Simulation summary

MgMnTi(PO4)3 (space group Cc) by PBEsol+U (remark: signs depend on the cell's orientation) -> piezoelectric coefficient e31 0.19 C m⁻², piezoelectric coefficient e32 -0.05 C m⁻², piezoelectric coefficient e33 0.18 C m⁻², piezoelectric coefficient e35 -0.04 C m⁻²
Y6MnSi2S14 (space group P3) by r²SCAN and PBEsol+U (remark: signs depend on the cell's orientation) -> piezoelectric coefficient e11 0.00 C m⁻², piezoelectric coefficient e14 0.05 C m⁻², piezoelectric coefficient e15 0.24 C m⁻², piezoelectric coefficient e22 0.00 C m⁻², piezoelectric coefficient e31 0.47 C m⁻², piezoelectric coefficient e33 -1.90 C m⁻²
monoclinic CaLaGa$_{3}$S$_{7}$ (space group P2$_{1}$) by r²SCAN (remark: signs depend on the cell's orientation) -> piezoelectric coefficient e14 0.19 C m⁻², piezoelectric coefficient e16 -0.23 C m⁻², piezoelectric coefficient e21 -0.05 C m⁻², piezoelectric coefficient e22 -0.08 C m⁻², piezoelectric coefficient e23 -0.01 C m⁻², piezoelectric coefficient e25 0.11 C m⁻²
orthorhombic aluminum niobate (space group Pnc2) by r²SCAN (remark: signs depend on the cell's orientation) -> piezoelectric coefficient e15 -1.30 C m⁻², piezoelectric coefficient e24 1.53 C m⁻², piezoelectric coefficient e31 -0.12 C m⁻², piezoelectric coefficient e32 0.43 C m⁻², piezoelectric coefficient e33 -0.53 C m⁻²
orthorhombic In$_{2}$AlN$_{3}$ (space group Cmc2$_{1}$) by r²SCAN (remark: signs depend on the cell's orientation) -> piezoelectric coefficient e15 0.41 C m⁻², piezoelectric coefficient e24 0.39 C m⁻², piezoelectric coefficient e31 0.59 C m⁻², piezoelectric coefficient e32 0.58 C m⁻², piezoelectric coefficient e33 -1.38 C m⁻²
orthorhombic MoO$_{2}$Cl$_{2}$·H$_{2}$O (space group Pmn2$_{1}$) by r²SCAN+rVV10 and r²SCAN (remark: signs depend on the cell's orientation) -> piezoelectric coefficient e15 0.30 C m⁻², piezoelectric coefficient e24 0.16 C m⁻², piezoelectric coefficient e31 0.03 C m⁻², piezoelectric coefficient e32 -0.19 C m⁻², piezoelectric coefficient e33 0.47 C m⁻²
orthorhombic Sr$_{2}$AlSbTe$_{5}$ (space group Cmc2$_{1}$) by r²SCAN+rVV10 and r²SCAN (remark: signs depend on the cell's orientation) -> piezoelectric coefficient e15 0.72 C m⁻², piezoelectric coefficient e24 -0.04 C m⁻², piezoelectric coefficient e31 0.23 C m⁻², piezoelectric coefficient e32 0.66 C m⁻², piezoelectric coefficient e33 -0.26 C m⁻²
orthorhombic Cd$_{2}$ZnS$_{3}$ (space group Imm2) by r²SCAN (remark: signs depend on the cell's orientation) -> piezoelectric coefficient e15 0.26 C m⁻², piezoelectric coefficient e24 -0.27 C m⁻², piezoelectric coefficient e31 0.23 C m⁻², piezoelectric coefficient e32 -0.25 C m⁻², piezoelectric coefficient e33 0.03 C m⁻²
tetragonal Cu$_{6}$TaVSe$_{8}$ (space group P$\bar{4}$m2) by r²SCAN (remark: signs depend on the cell's orientation) -> piezoelectric coefficient e15 -0.12 C m⁻², piezoelectric coefficient e31 -0.12 C m⁻²
Sr2Ga2SiO7 (space group P21) by r²SCAN (remark: signs depend on the cell's orientation) -> piezoelectric coefficient e34 0.05 C m⁻², piezoelectric coefficient e36 0.19 C m⁻²
inverse spinel zinc orthostannate (space group P4$_{1}$22) by r²SCAN (remark: signs depend on the cell's orientation) -> piezoelectric coefficient e14 0.06 C m⁻²
wurtzite AlAs (space group P63mc) by r²SCAN (remark: signs depend on the cell's orientation) -> piezoelectric coefficient e15 -0.01 C m⁻², piezoelectric coefficient e31 -0.01 C m⁻², piezoelectric coefficient e33 -0.01 C m⁻²
rhombohedral In$_{7}$Te$_{10}$ (space group R32) by r²SCAN+rVV10 and r²SCAN (remark: signs depend on the cell's orientation) -> piezoelectric coefficient e11 0.07 C m⁻², piezoelectric coefficient e14 -0.04 C m⁻²
monoclinic CaNbSi$_{2}$O$_{7}$ (space group C2) by r²SCAN and HSE06 (remark: signs depend on the cell's orientation) -> piezoelectric coefficient e34 -0.53 C m⁻², piezoelectric coefficient e36 0.07 C m⁻²
monoclinic Cu$_{4}$FeGe$_{2}$S$_{7}$ (space group C2) by r²SCAN and PBEsol+U (remark: signs depend on the cell's orientation) -> piezoelectric coefficient e34 0.04 C m⁻², piezoelectric coefficient e36 0.03 C m⁻²
triclinic ZnGaAlTeSe$_{3}$ (space group P1) by r²SCAN+rVV10 and r²SCAN (remark: signs depend on the cell's orientation) -> piezoelectric coefficient e31 0.01 C m⁻², piezoelectric coefficient e32 0.00 C m⁻², piezoelectric coefficient e33 0.00 C m⁻², piezoelectric coefficient e34 -0.01 C m⁻², piezoelectric coefficient e35 -0.02 C m⁻², piezoelectric coefficient e36 0.09 C m⁻²